{"compound": "wurtzite gallium mononitride", "space_group": "P63mc", "system": "P–Be complex (P_N–Be_i)", "method": "r2SCAN meta-GGA", "binding energy E_b for (P_N-Be_i)^{2+} from P_N^{0} + Be_i^{2+} (> 0 is attractive) [eV]": 0.06}